With DFT-PBE, we obtain for a (11-20) film of AlBN2 (about 7 Å thick (on the ordered crystal's own axes), with Sc for the outermost Al) a theoretical minimum vertical band gap of 1.890 eV. With DFT-PBEsol, we obtain for Sr2ZnN2 (space group I4/mmm) (remark: doubtful) a directionally averaged hole effective mass (harmonic mean) of 0.740 m0. Calculations on ordered Zr0.5Ti0.5S2 (space group P21212, orthorhombic) with DFT-PBE yield a VRH shear modulus G of 37.45 GPa and a Hill-averaged Young's modulus of 91.26 GPa. Calculations on arsenic replacing tellurium (As_Te) (next to 1 Bi and 2 Sb) in a sheet of Bi2Sb2SeTe5 (doped with 10% arsenic) with DFT (LDA) yield a work function φ of 5.4 eV. Calculations on the (010) surface of Ga4PAs2Sb (space group Cm) (10.3 Å film) with DFT-PBE yield a specific surface energy of 0.5 J m⁻². Calculations on a (11-20) slab of Co-Ni compound CoNi (space group P-6m2, hexagonal) (6.1 Å thick film) with DFT-PBEsol yield an average nearest-neighbour interatomic distance of 2.369 Å, a slab thickness d between the centres of the outermost atoms of 4.745 Å and a minimum distance between any two atoms of 2.341 Å. With DFT (LDA), we obtain for a neutral Zn vacancy in ZnSiN2 (space group R3m) (28-atom cell) (remark: doubtful: the moment doesn't fit the electron count, so bands are partly filled on this k-mesh) a net spin magnetization integrated over the cell of 0.977 μ_B and a maximum local spin moment of 0.243 μ_B. With DFT (r2SCAN), we obtain for a (100) slab of Ru-Pt compound Ru3Pt (space group Imm2, orthorhombic) (4.1 Å thick film) an average DOS within approximately ±0.2 eV of the Fermi level of 1.394 states/eV per atom. With r²SCAN+rVV10, we obtain for a neutral tellurium-site vacancy (V_Te) (next to 3 Cd and 1 Hg) in ordered Cd0.5Hg0.5Te (space group P3m1, trigonal) (36-atom host supercell) a theoretical largest gap near E_F of 0.574 eV and a theoretical electronic gap between occupied and empty levels of 0.574 eV. With PBE+D3(BJ), we obtain for a neutral phosphorus antisite on the arsenic site (P_As) in Ga4AlP3As2 (space group Cm, monoclinic) (30-atom host supercell) a theoretical largest gap near E_F of 1.177 eV and a theoretical electronic gap between occupied and empty levels of 1.177 eV. Calculations on a sheet of GaSbTe3 (space group R3m) (2 layers) with PBEsol+D3(BJ) (remark: doubtful) yield a work function φ of 4.8 eV. With PBEsol+U, we obtain for a (11-20) slab of titanium oxide (TiO) (space group P-6m2, hexagonal) (8.4 Å thick film) (remark: doubtful: it includes the strain energy of another functional's geometry) a specific surface energy of 2.4 J m⁻². Calculations on GeSi2N4 (space group Pm, monoclinic) with hybrid DFT (HSE06) yield a theoretical largest gap near E_F of 5.165 eV and a theoretical electronic gap between occupied and empty levels of 5.165 eV. With DFT (r2SCAN), we obtain for PdNiGeSi(100) surface (space group Pmn21, orthorhombic) (10.0 Å thick film) an average DOS within approximately ±0.2 eV of the Fermi level of 0.356 states/eV per atom. Calculations on scandium indium gallium nitride (Sc3InGa2N6) (space group P2/m, monoclinic) with PET-MAD-S 1.6 (machine-learned potential) yield a polycrystalline transverse sound velocity of 4.564 km s⁻¹ and a Θ_D (elastic) of 680.1 K. With DFT (r2SCAN), we obtain for a neutral sulfur-site vacancy (V_S) in thallium yttrium sulfide (TlYS2) (space group R-3m, rhombohedral) (28 atoms per supercell, pure elements as reference) an E_form of 4.2 eV. In the lab, TiO2 (rutile, P42/mnm) shows an electron affinity of 4 eV (single crystal, derived from Au barrier height, assuming effective mass 9 m0, Au Schottky barrier). Calculations on rutile TiO2(100) surface (6.9 Å thick film) with DFT (r2SCAN) yield a conduction band minimum below the vacuum level of 5.6 eV. With HSE06@PBE, we obtain for Ge4SSeTe2(010) surface (space group Cm, monoclinic) (6.0 Å thick film) an ionization potential of 5.0 eV. Calculations on a neutral Si vacancy (site 9 of 11) in GeSi11 (space group Cm) (36-atom cell) with DFT (r2SCAN) (remark: doubtful: the moment doesn't fit the electron count, so bands are partly filled on this k-mesh) yield a net spin magnetization integrated over the cell of 0.500 μ_B and a maximum local spin moment of 0.138 μ_B. With DFT (LDA), we obtain for scandium gallium aluminum oxide (ScGaAl2O6) (space group R3, rhombohedral) a K_0 of 230 GPa. With PET-OMat-S (machine-learned potential), we obtain for ruthenium nickel germanide (RuNiGe2) (space group P21, monoclinic) a volume of 14 Å3/atom. Calculations on Li2PbGeS4(100) surface (space group I-42m, tetragonal) (13.0 Å thick film) with PET-OMat-S (machine-learned potential) yield a specific surface energy of 0.3 J m⁻². With DFT (r2SCAN), we obtain for antimony replacing germanium (Sb_Ge) in GeSiN2O (space group P1, triclinic) (1/7 substitution) a net spin magnetization integrated over the cell of 1 μ_B and a maximum local spin moment of 0.234 μ_B. With DFT (LDA), we obtain for Na4TaNb3O12 (space group Im-3m) a formation energy per atom of -2.8 eV atom⁻¹. With DFT-PBEsol, we obtain for a (100) slab of Ti-Cd compound TiCd (space group P4/nmm, tetragonal) (5.7 Å thick film) a work function φ of 3.8 eV. With DFT (r2SCAN), we obtain for chromium replacing vanadium (Cr_V) in potassium vanadium hydride (KVH3) (space group Pm-3m, cubic) (1/8 substitution) a theoretical largest gap near E_F of 0.830 eV and a theoretical electronic gap between occupied and empty levels of 0.000 eV. With HSE06@PBE, we obtain for ordered Sn0.5Ge0.5O2(100) surface (space group Cmmm, orthorhombic) (12.9 Å thick film) a conduction band minimum below the vacuum level of 7.0 eV. With RPBE, we obtain for the (11-20) surface of MoTiC2 (space group P-6m2) (7.1 Å film) a work function φ of 3.5 eV. Calculations on the (010) surface of GaAl4Sb5 (space group Imm2) (10.9 Å film) with AM05 yield an ionization potential of 4.6 eV. Calculations on Ge substituting for Al in a sheet of AlCl3 (25% Ge) with DFT-PBEsol yield a conduction band minimum below the vacuum level of 6.1 eV. Experiment gives Ti2O3 (R-3c) a work function of 3.9 eV (single crystal, (10-12) face, UHV cleaved). Calculations on Th2S3-type Ti2O3(100) surface (15.6 Å thick film) with LDA+U yield a work function φ of 5.2 eV. Measurements on undoped CdS (wurtzite, P63mc) find a band gap of 2.5 eV. Calculations on a neutral cadmium-site vacancy (V_Cd) in hexagonal CdS (36-atom host supercell) with r²SCAN0 yield a theoretical largest gap near E_F of 1.917 eV, a theoretical electronic gap between occupied and empty levels of 1.020 eV, a net spin magnetization integrated over the cell of 2 μ_B and a maximum local spin moment of 0.309 μ_B.